HfRhSi (Pnma, No. 62), geometry optimized at the r²SCAN level, axis convention b < a < c
functional: LAK
areal ballistic conductance for transport normal to the (111) plane: 0.454 ×10¹⁵ S/m²